Computed values

- CuYP2Se6 monolayer, CuInP2S6 structure type, uniform polarization reversal at fixed lattice: r²SCAN (remark: not checked against measurements) switching barrier 60.92 meV per 10-atom cell
- CuGaP2Se6 monolayer, CuInP2S6 structure type, uniform polarization reversal at fixed lattice: r2SCAN+rVV10 (remark: not checked against measurements) switching barrier 89.49 meV per 10-atom cell